Q: What does r²SCAN give for Ag2 Mn1 Sb2 Se6 (C2/m, no. 12)?
A: The D(E) averaged from about 0.4 eV below to about 0.4 eV above E$_F$ is 0.381 states/eV per atom, the spin polarisation near the Fermi level is 35.20 % and the maximum site-projected spin moment is 4.283 μB.

Q: What does rSCAN give for C4 Si1 Ta2 Ti1 (P3m1, no. 156) (P3m1-ordered, unlike-pair fraction 40%)?
A: The D(E) averaged from about 0.4 eV below to about 0.4 eV above E$_F$ is 0.374 states/eV per atom.

Task: estimate the HSE06 result for Cr1 Fe2 S4 (P$\bar{1}$, no. 2).
Answer: D(E) averaged from about 0.4 eV below to about 0.4 eV above E$_F$ 0.166 states/eV per atom, spin polarisation near the Fermi level 58.90 % and maximum site-projected spin moment 2.685 μB

Task: estimate the LDA result for 2H-TaS$_2$ (P6$_3$/mmc, no. 194).
Answer: D(E) averaged from about 0.4 eV below to about 0.4 eV above E$_F$ 0.634 states/eV per atom

Q: What does r²SCAN give for ordered Ta$_{0.25}$Nb$_{0.75}$P (P2$_1$/m, no. 11) (at p = 3 GPa)?
A: The D(E) averaged from about 0.4 eV below to about 0.4 eV above E$_F$ is 0.607 states/eV per atom.

Task: estimate the r2SCAN-L result for Cu4 In3 Ni4 Pd1 (P3m1, no. 156) (at p = 9 GPa).
Answer: D(E) averaged from about 0.4 eV below to about 0.4 eV above E$_F$ 0.497 states/eV per atom

Task: estimate the PBEsol result for ZrTiSi (Pnma) (on the lattice of ZrNiSi).
Answer: D(E) averaged from about 0.4 eV below to about 0.4 eV above E$_F$ 0.857 states/eV per atom

Task: estimate the r²SCAN result for Ca1 Cd12 Gd3 (P$\bar{6}$m2, no. 187).
Answer: D(E) averaged from about 0.4 eV below to about 0.4 eV above E$_F$ 0.501 states/eV per atom, spin polarisation near the Fermi level -7.97 % and maximum site-projected spin moment 7.315 μB

Task: estimate the PBEsol result for Al6 Co5 Ni1 (Cmmm, no. 65).
Answer: D(E) averaged from about 0.4 eV below to about 0.4 eV above E$_F$ 0.562 states/eV per atom

Task: estimate the HSE06 result for FeRh2S4 (P-1) (-1% uniaxial strain along [001]) (remark: doubtful: the result may owe much to the strain of another method's geometry).
Answer: D(E) averaged from about 0.4 eV below to about 0.4 eV above E$_F$ 0.139 states/eV per atom and maximum site-projected spin moment 1.730 μB

Task: estimate the PBEsol+SOC result for Co6PtGe4 (P3m1).
Answer: D(E) averaged from about 0.4 eV below to about 0.4 eV above E$_F$ 1.085 states/eV per atom, maximum site-projected spin moment 1.354 μB and max. abs. orbital moment on a single atom 0.121 μB

Task: estimate the optB88-vdW result for Cd5 S2 Se3 Sn1 Te1 (Cm, no. 8) (at the lattice parameters of SnGe$_5$Se$_3$TeS$_2$).
Answer: D(E) averaged from about 0.4 eV below to about 0.4 eV above E$_F$ 0.107 states/eV per atom